Calculated properties

DFT (LDA) gives a 2D form of Bi3SbTe6 (Cm) (1L nanosheet) a hole mass (harmonic mean over directions) of 0.445 m_e.

PBE+D3(BJ) gives Mg2ZnCd3SSe5 (P3m1) a hole mass (harmonic mean over directions) of 0.317 m_e.

DFT (LDA) gives a 2D form of CdTeMoO6 (P-42_1m) (1L nanosheet) a hole mass (harmonic mean over directions) of 2.283 m_e.

DFT-PBE gives LiAlS2 (R3m) (remark: doubtful) a hole mass (harmonic mean over directions) of 0.906 m_e.